{"formula": "Ba2CaTi3O9", "sg": "P4/mmm", "case": "biaxial ε∥ = +1%, (001) plane", "xc": "PBE", "out-of-plane strain normal to (001) [%]": -0.668}